Computed values

formula; symmetry; case; functional; remark; density of states within about 0.2 eV of the Fermi level [states/eV per atom]
Mg5Rh6Si; Cmmm; (010) surface, 12.9 Å film; r2SCAN; doubtful; 0.500
F₄MgPd; Cmmm, orthorhombic; -; r2SCAN; -; 0.856
Ga₄Ir₂Sr₃(010); C2/m, monoclinic; 6.7 Å slab; HSE12s; -; 0.406
LaAu3Al3; Pmmn; (100) surface, 8.8 Å film; PBEsol; -; 0.466
MoTiV₂; -; (110) surface slab, ~9 Å thick, outermost Ti replaced by Ta; r2SCAN; -; 1.290
Ti2TaNbC4; P4mm; (110) surface, 11.0 Å film; PBEsol; -; 0.313
PSr₂(110); Fd3̄m, cubic; 11.0 Å slab; HSE06; -; 0.293
Ca2PtAu; P4/mmm; (110) surface, 12.4 Å film; PBEsol; doubtful; 0.457